When the reaction Ru(tmm)(CO)3 → Ru(tmm)(CO)2* + CO (Ru(tmm)(CO)3 = tricarbonyl(trimethylenemethane)ruthenium) on aminated monoclinic HfO2(001), with 3.8 bridging NH2 and 3.8 bridging OH per nm² (1.06 nm² cell) is calculated with ωB97M-V//r2SCAN+rVV10 (remark: r2SCAN+rVV10 missed its lab check on barriers; a lower path may exist; the slab has a lower form), the saddle-point energy relative to the isolated reactants is 0.77 eV.